First-principles data

| Compound | Theory | Triplet energy ET [eV] |
|---|---|---|
| hexagonal boron nitride containing substitutional carbon at B(-1,0), B(1,2), N(0,1) and N(1,1), oxygen at N(-1,1) and beryllium at B(-1,1) under a strain of (+2.5%, +2.5%) | ΔSCF with r2SCAN | 1.83 |